Calculated properties

lutetium rhodium oxide Lu3RhO6 [P21/c] by r²SCAN+rVV10 → formation energy from the elements -3.09 eV atom⁻¹
Cs2PbSn intermetallic [C2/c] by r²SCAN+rVV10 → volume 48.0 Å³ per atom
ScSn3Bi5 [P3m1] by r²SCAN+rVV10 → mass density 7.91 g/cm^3, decomposition energy (negative if stable) 95 meV/atom, cohesive energy per atom 3.14 eV atom⁻¹, DOS at EF 0.33 per eV per atom
tantalum nitride [P3m1] by r2SCAN → modulus of elasticity in shear 245 GPa, E-modulus 600 GPa [experiment: TaN (ε, P-62m): Young's modulus 575.65 GPa (293 K)]
Co2Pt3 intermetallic [P4132] by r2SCAN → modulus of elasticity in shear 69 GPa, E-modulus 188 GPa
technetium ruthenium antimonide Tc5RuSb [P21/m] by r2SCAN → mass density 10.31 g/cm^3, decomposition energy (negative if stable) 73 meV/atom, cohesive energy per atom 5.74 eV atom⁻¹, DOS at EF 0.82 per eV per atom
SrMnWO6 [P-1] by r²SCAN+U → volume 13.9 Å³ per atom
Nb3Pd intermetallic [Pm-3n], (221) surface by r2SCAN → WF 3.90 eV
B44C3 [P1] by HSE06 → calculated band gap 1.91 eV
Sr2YAlO5 [Ima2] by r2SCAN → net magnetization 0.00 μB/atom
hafnium manganese antimonide Hf5MnSb3 [P63/mcm] by r2SCAN → net magnetization 0.19 μB/atom
iron oxybromide [Pca21] by r²SCAN+U+rVV10 → largest local moment 3.71 μ_B, magnetisation μ0M 0.00 T, lowest energy among non-FM spin configurations, referenced to FM -197 meV per magnetic atom
Si(SO4)2 [R-3] by r²SCAN+rVV10 → volume 11.1 Å³ per atom
In2Ta2O5 [C2/m] by r2SCAN (remark: the magnetic order is undecided) → net magnetization 0.08 μB/atom
CaLa2Fe3Ru3Si6 [I-4m2], u: 7.6, double counting: fixed, bands: r2scan, kelvin: 600 by r²SCAN+DMFT at 600 K with U = 7.6 eV and a fixed double counting, paramagnetic → band gap of the paramagnetic state from DMFT 0.0 eV, largest long-lived local moment of the paramagnet along a single axis from dynamical mean-field theory 0.95 μ_B, largest DMFT instantaneous on-site magnetic moment (z component) 1.93 μ_B
CsMgMnBi2 intermetallic [I-4m2] by r2SCAN → net magnetization 0.80 μB/atom
copper aluminum boride Cu4AlB [Aem2], spin-unpolarized by r2SCAN → volume 11.9 Å³ per atom
iron molybdenum oxide Fe3MoO6 [R3] by r²SCAN+U → volume 10.6 Å³ per atom
LaV3SiBi [R-3m] by r2SCAN → mass density 6.93 g/cm^3, decomposition energy (negative if stable) 371 meV/atom, cohesive energy per atom 4.56 eV atom⁻¹, DOS at EF 0.69 per eV per atom
silver platinum selenide Ag4PtSe3 [P21/c] by r²SCAN+rVV10 → formation energy from the elements -0.16 eV atom⁻¹
Mg2(BO3)(OH) [Pnma] by r²SCAN+rVV10 → mass density 2.94 g/cm^3, decomposition energy (negative if stable) 47 meV/atom, cohesive energy per atom 5.52 eV atom⁻¹
cobalt hafnium germanide Co2HfGe [Fm-3m] by r2SCAN → calculated band gap 0.00 eV
iron scandium tantalum sulfide FeSc2TaS6 [C2/m] by r²SCAN+rVV10 → net magnetization 0.00 μB/atom
hafnium nitride (01-18) surface [R-3m] by r2SCAN → WF 3.62 eV [experiment: HfN (Fm-3m): work function 3.7 eV]